crystal  space group  theory  current spin polarisation (positive for majority spin) [%]  lowest Drude plasma frequency in any crystal direction [eV]  largest principal value of the plasma frequency tensor [eV]  resistivity × mean free path (ρλ) [10⁻¹⁶ Ω m²]  ρλ figure of merit along the optimum axis [10⁻¹⁶ Ω m²]  ρλ along the worst axis [10⁻¹⁶ Ω m²]
NaTcO3  Pm-3m  r²SCAN  0.0  4.34  4.34  12.4  12.4  12.4